Calculated properties

Task: estimate the r2SCAN meta-GGA result for Ca2ZnN2 (C2/m).
Answer: E(VB) − E(VB−1) 0.24 eV